DFT results

r²SCAN+rVV10 gives the tetragonal CuHgBeAlTe₄ (102) surface (I4̄) a γ_surf of 0.48 J/m².
r2SCAN predicts that the tetragonal Cu₃Ga₂Al₂ (103) surface (P4/mmm) has a γ_surf of 0.86 J/m².
r2SCAN predicts that the (10-1) surface of Cd23PtSe24 (P-1) has a γ_surf of 0.35 J/m².
r²SCAN+rVV10 predicts that the (110) surface of Ag2CdO(CO3) (Pmma) (remark: perhaps lowered by a distortion) has a γ_surf of 0.71 J/m².
r2SCAN predicts that the (011) surface of Li2Cu8Mg2As4S13 (I222) has a γ_surf of 0.45 J/m².
r²SCAN+rVV10 gives the hexagonal LiSr₂CuAs₂ (112̄4) surface (P6̄m2) a γ_surf of 0.94 J/m².
r²SCAN+rVV10 predicts that the hexagonal Ti₁₆N₁₇ (0001) surface (P6̄m2) has a γ_surf of 0.16 J/m².
r2SCAN predicts that the rhombohedral Sr₂Mg₂ON₂ (011̄5) surface (R3̄m) has a γ_surf of 0.76 J/m².
r2SCAN predicts that the orthorhombic Mn₃Fe₉Si₄ (113) surface (Amm2) has a γ_surf of 1.92 J/m².
r2SCAN predicts that the monoclinic LiLu₂CuSe₄ (110) surface (P2₁/c) has a γ_surf of 0.54 J/m².
r2SCAN gives the chalcopyrite copper indium telluride (101) surface a γ_surf of 0.40 J/m².
r²SCAN+U+rVV10 predicts that the (0001) surface of CsNi2GeO3(AsO4) (R-3) has a γ_surf of 0.17 J/m².
r2SCAN gives the cubic Fe₂ZrSi (110) surface (Fm3̄m) (no spin) a γ_surf of 2.38 J/m².
r2SCAN gives the tetragonal Li₄SrMg₄ (310) surface (I4/mmm) a γ_surf of 0.52 J/m².
r2SCAN gives the triclinic Zr₃SbO₈ (101̄) surface (P1) (remark: may be polar) a γ_surf of 0.99 J/m².
r2SCAN gives the orthorhombic W₄SiB₄ (001) surface (Immm) a γ_surf of 1.03 J/m².
r²SCAN+U gives the tetragonal Ba₂SrFe₂TiO₈ (100) surface (P4/mmm) a γ_surf of 1.08 J/m².
r²SCAN+rVV10 gives the (510) surface of NiFeTh3N5 (C2/m) a γ_surf of 1.64 J/m².
r2SCAN predicts that the cubic Ta₆NiRh (321) surface (Pm3̄) (no spin) has a γ_surf of 2.91 J/m².
r2SCAN gives the orthorhombic Cu₄Mg₄NiO₉ (301) surface (Imm2) a γ_surf of 0.95 J/m².
r2SCAN predicts that the orthorhombic VNiRh (013) surface (Imm2) has a γ_surf of 2.37 J/m².
r²SCAN+rVV10 predicts that the orthorhombic Cs₂HfO₃ (010) surface (Pnma) has a γ_surf of 0.35 J/m².
r2SCAN predicts that the (31-1) surface of Cs8HfMo6O24 (C2/m) has a γ_surf of 0.29 J/m².
r²SCAN+rVV10 predicts that the (110) surface of Zn2PI (Pna21) has a γ_surf of 0.53 J/m².
r2SCAN predicts that the hexagonal TaNbN₂ (101̄2) surface (P6̄) has a γ_surf of 2.53 J/m².
r2SCAN predicts that the C49 zirconium disilicide (130) surface has a γ_surf of 1.55 J/m².
r2SCAN predicts that the rhombohedral Pd₇Sc₂Nb₁₂Mo₈Se₈S₃₂ (0001) surface (R3m) has a γ_surf of 0.04 J/m².
r2SCAN gives the orthorhombic Lu₂Th(CN₂)₅ (010) surface (Pmmm) (remark: may be polar) a γ_surf of 1.41 J/m².
r2SCAN predicts that the orthorhombic CaAgPO₄ (021) surface (Cmcm) has a γ_surf of 0.79 J/m².
r2SCAN gives the trigonal NaY₂S₃ (011̄2) surface (P3̄m1) a γ_surf of 0.57 J/m².
r2SCAN gives the cubic Ti₂FeCo₃Sn₂ (211) surface (Pn3̄m) a γ_surf of 2.12 J/m².
PBEsol predicts that the cubic Sr₃NTe (100) surface (Pm3̄m) has a γ_surf of 0.27 J/m².